First-principles data

Calculations on tetragonal Al4FeMn3 in P4/mmm, no. 123 (uniaxial strain ε = -3% along [001]) with PBEsol+DMFT yield a largest lasting moment of a d shell in the paramagnet of 2.117 μB and a largest instantaneous moment of a d shell of 2.655 μB. With r2SCAN, we obtain for hexagonal CoRuW in P63/mmc, no. 194 a volume of 13.1 Å³/atom. With HSE06, we obtain for monoclinic K2Ge2F4ICl in Pm, no. 6 (remark: doubtful) a hole mass (harmonic mean over directions) of 1.463 m_e. With PBEsol, we obtain for ZrTa2Mo2C5 in C2/m a density of states within about 0.2 eV of the Fermi level of 0.267 states/eV per atom. With BLYP, we obtain for tetragonal Ti2LaBaO6 in P4/mmm, no. 123 a density of states within about 0.2 eV of the Fermi level of 0.278 states/eV per atom. Calculations on an ultrathin sheet of As5P with HSE06 yield a calculated band gap of 0.78 eV. With PET-OMAD-S (machine-learned potential), we obtain for trigonal Ga2PdPt3Y2 in P3m1, no. 156 a bulk modulus of 127 GPa. Calculations on La2GeCl2 in R-3m (+2.4% biaxial strain in the (0001) plane) with r2SCAN+D3(BJ) yield an energy relative to the unstrained cell of 9.376 meV/atom and a mean in-plane stress, positive in tension of 2.088 GPa. Calculations on Sn3CdS2Se2 in R-3m with MACE-MPA-0 (machine-learned potential) yield an elastic constant C44 of 26.75 GPa, a Poisson's ratio (Hill average) of 0.363, a longitudinal speed of sound in a polycrystal of 3.706 km/s, a transverse speed of sound in a polycrystal of 1.718 km/s and an elastic Debye temperature of 196.6 K. With PBEsol, we obtain for monoclinic HfZnLaAs3 in P21/m, no. 11 (uniaxial strain ε = -1.2% along [001]) a volume of 21.9 Å³/atom. With r2SCAN, we obtain for monoclinic Ti2Ge3 in C2/m, no. 12 a mean distance from the Ti site to its 12 nearest neighbours of 2.866 Å. Calculations on hexagonal Ga3Nb4 in P6/mmm, no. 191 with r2SCAN yield a volume of 16.4 Å³/atom.